Simulation summary

Pb2AlPd3Br2 (Imm2), at p = 3 GPa; DFT-LDA; cell volume per atom 21 A^3/atom
PbSi4Ge5 (I-4m2); GFN1-xTB (tight binding); cell volume per atom 25 A^3/atom
CoLa4Mg (F-43m); DFT (PBE); cell volume per atom 30 A^3/atom
Al5In2As5Sb2 (R3m), (0001)-plane biaxial strain: -1%; DFT (PBE); cell volume per atom 27 A^3/atom
MgHg2ZnO4 (Pmmm), at 4 GPa; MACE-MPA-0 (machine-learned potential); cell volume per atom 13 A^3/atom
ZnCdMg2Se4 (C2/m); DFT (PBE); cell volume per atom 22 A^3/atom
ScNbZr2H6 (Amm2), at 1.5 GPa; rVV10; cell volume per atom 10 A^3/atom
perovskite CdCsF3, +1% uniaxial deformation along [110]; DFT (PBE); cell volume per atom 19 A^3/atom